At the DFT-r2SCAN level, PrCuAl₃ (I4mm) shows a r2SCAN work of adhesion to Al(111) of 1.88 J/m2.